PBEsol run on FeLaO3 [R-3c], 90° spiral spin structure finished: average nearest-neighbor distance ⟨d_NN⟩ = 2.035 angstrom
PBEsol run on V2KS2O [P4/mmm], (001) biaxial strain, ε_∥ = +1.6%, ε_⊥ = 0 finished: net magnetic moment μ = 0.0 μB per atom
PBEsol run on AlIn4P4Sb [R3m] finished: heat of formation = -0.2 eV atom⁻¹
LDA run on dry ice (CO2) finished: B_0 = 19 GPa; vs measured: bulk modulus = 6.1 GPa (I)
CHGNet 0.3.0 (machine-learned potential) run on Cu3CoNi4O8 [R-3m] finished: polycrystalline shear modulus in the Voigt-Reuss-Hill approximation = 20.82 GPa, VRH Young's modulus = 59.83 GPa, elastic stiffness constant C11 = 153.7 GPa, elastic stiffness constant C12 = 116.2 GPa, elastic stiffness constant C13 = 176.0 GPa, elastic stiffness constant C33 = 443.8 GPa
r2SCAN run on Cu5NiPt4 [P4/mmm], +1% (001) biaxial strain finished: elastic strain energy = 1.026 meV atom⁻¹, average in-plane stress (tensile positive) = 1.277 GPa
PET-OMat-S (machine-learned potential) run on AgAuAl [Cmcm] finished: E − E(Fmm2 ordering) = -16.07 meV atom⁻¹
SOGGA run on Al5Pd2NiCo2 [P-1] (remark: doubtful: it includes the strain energy of another functional's geometry) finished: heat of formation = -0.7 eV atom⁻¹
PBEsol run on layered hexagonal MoMgN2, +1.5% (0001) biaxial strain (remark: without LO-TO splitting) finished: top zone-centre optical mode = 763 1/cm
HSE06 run on Co5RuMoW [C2] finished: theoretical band gap = 0.0 eV
AK13 run on Ti3Pt2NiSi3 [P3m1] finished: electron effective mass = 0.58 m₀
MACE-MPA-0 (machine-learned potential) run on Cu4Zr6ScY [I4mm] finished: heat of formation = -0.1 eV atom⁻¹
LDA run on Al5InAs3Sb3 [P3m1] finished: volume per atom = 26 A^3/atom
HSE06+D3(BJ) run on orpiment (As2S3) [P21/c], (010) biaxial strain, ε_∥ = +2%, ε_⊥ = 0 finished: theoretical smallest direct gap = 3.067 eV; vs measured: unstrained As2S3 (phase not stated): smallest direct gap = 2.9 eV (single crystal, optical absorption and reflectivity)
PBEsol run on BaCo2As2 [I4/mmm] finished: volume per atom = 19 A^3/atom
PBEsol run on MoZrSi2C4 [P3m1] finished: heat of formation = 0.1 eV atom⁻¹